crystal; system; method; remark; result
the gas-phase dissociative ionization e⁻ + SnEtCl2 → SnCl2 + C2H5⁺ + 2 e⁻; -; B2GP-PLYP-D3(BJ)//ωB97X-D3(BJ); not checked against measurements; thermochemical threshold E_th(0 K) 8.89 eV
transition state of the gas-phase oxidative addition Ir(acac)(CO) + H2O → IrH(acac)(OH)(CO); "singlet path; acac: acetylacetonate"; ωB97X-D3(BJ); -; "length of the O-H bond being cleaved 1.41 Å; breaking-bond O-H MBO 0.31; r_Ir–O (forming bond) 2.06 Å; Mayer bond order (MBO) of the Ir–O bond being formed 0.68; r_Ir–H (forming bond) 1.60 Å; Mayer bond order (MBO) of the Ir–H bond being formed 0.72"
amorphous In2O3 (a-In2O3); O atom (neighbours In at 2.11 Å (which has 5 O), In at 2.12 Å (6 O), In at 2.13 Å (6 O), In at 2.34 Å (6 O)), defect-free, quenched sample 3; LAK ΔSCF on r²SCAN geometries; "not checked against measurements; a learned potential made the glass"; ΔE_B(O 1s) with respect to the pristine-film O average 0.43 eV
α-cristobalite SiO2(101) with 4.9 single silanols per nm²; "surface O atom (bonded to H and Si, and to Hf of the adsorbate; 0.1 Å above the adsorbate-free surface's top heavy atom) beside the adsorbed product of the step O-H* + Hf(NEtMe)4 → O-Hf(NEtMe)3* + HNEtMe, coverage 0.61 per nm²"; r²SCAN on r²SCAN+rVV10 geometries; the product may have lower forms; "initial-state Bader charge of O (no core hole) -1.47 e; net Bader charge of the core-ionized oxygen atom, core-hole charge included -1.05 e"
isolated Mg⁰–Al⁰ atom pair; lowest electronic state found, the interaction energy over the bare nuclei's repulsion; scalar-relativistic r²SCAN; not checked against measurements; "interatomic screening function at 0.8 Å separation 0.0357; interatomic screening function at 0.9 Å separation 0.0255; interatomic screening function at 1 Å separation 0.0190; interatomic screening function at 1.1 Å separation 0.0146; interatomic screening function at 1.2 Å separation 0.0116; interatomic screening function at 1.3 Å separation 0.00935"
the hcp Ru(0001) / fcc Ir(111) junction; the lowest in energy of 3 small samples, listed from the bottom up, strained by up to 0.3%, close-packed rows parallel, with about 50% of the atoms exchanged at random between the two interfacial planes; LAK + Landauer transport; "the same calculation in r2SCAN missed its lab check on sharp joins of pure metals; the mixing is imposed, and needn't be stable"; "specific resistance (resistance × area) 0.327 fΩ m²; mean reflection coefficient for electrons arriving from the bottom Ru layer 33.6 %; mean electron reflectance for downward incidence from the upper Ir 39.8 %; Landauer conductance per unit area 1.123 ×10¹⁵ S/m²"
the reaction CCN* → CN* + C* on Ni-terminated δ-Ni2Si(100) (axes b < a < c); -; optB88-vdW//rev-vdW-DF2; the same calculation in rev-vdW-DF2 missed its lab check; activation barrier relative to the adsorbed reactant 1.10 eV
gas-phase DEA channel CrO2(NH2)2 + e⁻ → CrO2(NH2)⁻ + NH2; -; r²SCAN-D4//ωB97X-D3(BJ); "not checked against measurements; the double hybrid and the other functionals disagree; a structure keeps a stray imaginary mode"; thermochemical threshold E_th(0 K) 1.08 eV
single Ru atom on freestanding pristine monolayer 1H-WS2; -; RPBE on r²SCAN+rVV10 geometries; "not checked against measurements; assumes that the spin changes freely"; penetration barrier through the sheet from the landing site 4.42 eV
[Cu(NH3)3]+ (solvent: water); trigonal planar, singlet; ωB97M-V/SMD//B3LYP-D4 with no outer waters; -; "energy of the highest occupied molecular orbital -8.301 eV; LUMO level (possibly a diffuse orbital) 0.702 eV; ΔE_solv (continuum model) -218.5 kJ mol⁻¹; molecular dipole moment referenced to the center of mass 0.37 D"
β-Si3N4(0001) termination carrying 6.0 NH2 + 6.0 NH per nm²; "N atom (in ClH7HfN3Si; bonded to 2 H, Si and Hf) of the adsorbed product of the step Hf-N-H* + SiH2Cl2 → Hf-N-SiH2Cl* + HCl (earlier: HfCl4 binds at N-H and loses Cl as HCl, then NH3 replaces the grafted group's Cl with NH2, releasing HCl (three times)), coverage 0.67 per nm²"; HSE06 ΔSCF on r²SCAN+rVV10 geometries; "its lab check passed, but had no case like this; the product may have lower forms"; "N 1s core-electron binding energy (CEBE) from the adsorbate-free substrate's vacuum level on a scale anchored to one measured line 402.01 eV; XPS chemical shift of N 1s from the substrate component 1.58 eV"
amorphous InGaZnO4 cooled from the melt at 3 K/ps; "O atom (bonded to 2 Ga and 1 Zn; 2.76 Å from the defect) at an O vacancy (charge 0; the missing O was bonded to 1 Ga and 3 Zn; nearest metals Ga at 1.6 Å, Zn at 1.8 Å, Zn at 1.8 Å, Zn at 3.1 Å and Ga at 3.4 Å)"; r2SCAN meta-GGA; "such values missed their lab check; a learned potential made the glass"; "oxygen-17 quadrupolar coupling C_Q 4.99 MHz; η (EFG) 0.33"
cleavage of CH3C(O)CHC(CH2)O* into CH3C(CH)O* and CH2CO* on MnP-type RhSi(011) terminated by Si (axis convention b < a < c); -; optB88-vdW//rev-vdW-DF2; not checked against measurements; Δ_rE for separately adsorbed species 0.60 eV
solution-phase equilibrium [Pd(OH)5(H2O)]⁻ ⇄ [Pd(OH)6]²⁻ + H⁺ (solvent: water); -; LC-ωPBE-D3(BJ)/SMD//B3LYP-D4 with no outer waters and a literature proton hydration energy; "the same calculation in ωB97M-V/SMD missed its lab check; the method's mean absolute error on like measurements is 4.1 log units"; pKa value at 25 °C 11.2
Zn(C2H5)2* + MoO2Br2* → Zn(C2H5)2Br* + MoO2Br* on Mo(110); -; harmonic transition-state theory on RPBE//rev-vdW-DF2; "no saddle, and the path may rise further; a reactant or product has no intact minimum"; "log10 of the forward rate constant in s⁻¹ at 200 °C, per site at unit coverages -0.1; log10 of the forward rate constant in s⁻¹ at 300 °C, per site at unit coverages 2.0; log10 of the forward rate constant in s⁻¹ at 400 °C, per site at unit coverages 3.4"
reaction in water in which peracetic acid oxidizes the Si–Si bond of SiH2F–SiH3 (a molecular model of silicon); 3 further explicit waters, etchant at 1 mol/L, multistep oxidation; B3LYP-D4/C-PCM; this method missed its lab check; free energy rise between the two structures that determine the ωB97M-V barrier (25 °C) 58.3 kJ mol⁻¹